1. YBiSbO4Br (I4/mmm, tetragonal): MACE-MPA-0+D3(BJ) (machine-learned potential) V/N 16.6 Å3/atom
2. CdHfO3 (Cm, monoclinic), neutral H in an interstitial position, supercell size: 30 atoms, reference: pure elements: MACE-MPA-0 (machine-learned potential) formation energy E_f 0.35 eV
3. face-centered cubic Pd: PBE lattice parameter a 3.943 Å, crystal density 11.53 g/cm³, mean nearest-neighbour (NN) spacing 2.788 Å, average distance from Pd to its 12 nearest neighbors 2.788 Å [measured: a = 3.891 Å (fcc, powder, 298 K, X-ray diffraction), density = 12 g/cm³ (near STP)]
4. MnAu2 (I4/mmm), (110) surface, 11.8 Å film: PBEsol magnetic moment per atom 1.37 μB per atom
5. Hg3ZnS2Se2 (Pmm2): r2SCAN computed band gap Eg 0.00 eV
6. ZrNiSi2(010) slab (Pmn2_1, orthorhombic), 17.2 Å thick film: PBEsol mean density of states in a window of roughly ±0.2 eV centred on EF 0.445 states/eV per atom
7. Hf3Zr3N6SO2 (Cm): r2SCAN crystal density 8.349 g/cm³, mean nearest-neighbour (NN) spacing 2.158 Å, lattice parameter a 13.93 Å, unit-cell parameter b 3.306 Å, cell parameter along the c axis 8.362 Å, β angle of the conventional unit cell 98.72 degrees
8. ordered Sn0.25Si0.75 (P3m1, trigonal): PBEsol V/N 23.3 Å3/atom